1. Ge, substitutional N (NGe), at the measured lattice, charge 0, spin 1/2, about C3v symmetry, nucleus: Ge with 4 Ge at 2.44 to 2.49 Å, 2.49 Å from the atom with the most spin, mean of 6 alike: HSE06 hybrid DFT (remark: probably depends on the cell's size; sensitive to the k-mesh; rough, as it's sensitive to the k-mesh; the isotropic part lacks core polarization) ⁷³Ge A-tensor principal component with the smallest absolute value -6.86 MHz, germanium-73 hyperfine tensor eigenvalue with the middle absolute value -7.34 MHz, germanium-73 hyperfine interaction along the principal axis of strongest coupling -9.01 MHz
2. zinc blende SiGe (space group F4̄3m), interstitial Cu atom (Cuᵢ), an ordered alloy, charge 0, spin 1/2, about Td symmetry, nucleus: Ge with 4 Si at 2.40 to 2.43 Å and 1 Cu at 2.80 Å, 2.8 Å from the atom with the most spin, mean of 6 alike: HSE06 hybrid DFT (remark: probably depends on the cell's size; the isotropic part lacks core polarization) ⁷³Ge A-tensor principal component with the smallest absolute value -12.2 MHz, germanium-73 hyperfine tensor eigenvalue with the middle absolute value -12.2 MHz, germanium-73 hyperfine interaction along the principal axis of strongest coupling -12.5 MHz
3. rutile GeO₂, vacancy on the Ge sublattice (VGe), charge -1, spin 1/2, about Cs symmetry, nucleus: Ge with 6 O at 1.77 to 1.96 Å, 3.48 Å from the atom with the most spin, mean of 2 alike: HSE06 hybrid DFT (remark: the state is in doubt; the isotropic part lacks core polarization) ⁷³Ge A-tensor principal component with the smallest absolute value -0.41 MHz, germanium-73 hyperfine tensor eigenvalue with the middle absolute value -0.53 MHz, germanium-73 hyperfine interaction along the principal axis of strongest coupling -0.81 MHz
4. alpha-quartz SiO₂, pair made of substitutional C on the Si site and substitutional Ge on the Si site (CSi–GeSi), charge -1, spin 1/2, about C1 symmetry, nucleus: Ge with 4 O at 1.80 to 2.00 Å, part of the defect and with the most spin: HSE06 hybrid DFT (remark: this charge is never the stable one; the isotropic part lacks core polarization) ⁷³Ge A-tensor principal component with the smallest absolute value -870 MHz, germanium-73 hyperfine tensor eigenvalue with the middle absolute value -874 MHz, germanium-73 hyperfine interaction along the principal axis of strongest coupling -908 MHz